Calculated properties

Crystal; System; Functional; Remark; C_Q (e²qQ/h) of ¹⁷O [MHz]
InGaZnO₄ with an amorphous structure; "O atom (bonded to 2 Ga and 1 Zn; 2.86 Å from the defect) at an O vacancy holding one H (charge +1; as H on metal; the missing O was bonded to 1 In, 1 Ga and 1 Zn; nearest metals Ga at 1.8 Å, Zn at 2.1 Å, In at 2.4 Å, Zn at 3.0 Å and Ga at 3.5 Å)"; LAK on r²SCAN geometries; "such values missed their lab check; a learned potential made the glass; includes a lasting rearrangement of the glass"; 4.37